First-principles data

Task: estimate the r2SCAN+rVV10 result for the reaction SnH4(g) → SnH3* + H* (dissociative adsorption; SnH3 goes to the Sn atom and H to the Ge atom) at the two atoms of one dimer (bare Ge and bare Sn) on clean Ge(001)-2×1 (2.56 nm² cell).
Answer: transition-state interatomic distance of the Sn–Sn bond made in the reaction 3.52 Å, transition-state interatomic distance of the H–Ge bond made in the reaction 1.62 Å, R(Sn-H) in the transition-state geometry, bond broken 2.15 Å and lower bound on ν_imag at the transition state 129 cm^-1